DFT results

- B1 sodium iodide: LAK bulk modulus B 19 GPa [experimental value: bulk modulus = 15.1 GPa (piston volume)]